We ran DFT (r2SCAN) on BaGe (barium monogermanide) (Cmcm) and found that its E_f is -0.72 eV per atom. When Bi3Cd5O12 (P-62m) is calculated with DFT (r2SCAN), the E_f is -1.09 eV per atom. When Zn3Pd2Ba (Cmcm) is calculated with r2SCAN+rVV10, the E_f is -0.52 eV per atom. When Sn4Cu8Ca3 (P6_3mc) is calculated with DFT (r2SCAN), the E_f is -0.31 eV per atom. When InAsTe3 (R3m) is calculated with optB86b-vdW, the E_f is -0.12 eV per atom. We ran DFT (r2SCAN) on InAg2Er6 (Immm) and found that its E_f is -0.28 eV per atom. We ran DFT (r2SCAN) on CrY2SbO7 (Imma) and found that its E_f is -2.90 eV per atom. When CsYHgSe3 (Cmcm) is calculated with HSE06+D3, the E_f is -1.47 eV per atom. When SiO2 (silica) (I-42d) is calculated with DFT (r2SCAN), the E_f is -3.01 eV per atom. As measured, SiO2 (phase not stated) has a formation enthalpy of -910.9 kJ/mol (298 K). We ran r2SCAN+rVV10 on Bi4Pb7Se13 (C2/m) and found that its E_f is -0.57 eV per atom. When tetragonal rhenium disilicide is calculated with r2SCAN+rVV10, the E_f is -0.17 eV per atom. Measurements on it find a formation enthalpy of -90.4 kJ/mol (tetragonal, 298 K, uncertainty 31.4 kJ/mol). When GaMg (I4_1/a) is calculated with DFT (r2SCAN), the E_f is -0.17 eV per atom. Measurements on it find a formation enthalpy of -21.07 kJ/mol (derived from measured fusion and liquid mixing enthalpies, fusion and mixing calorimetry).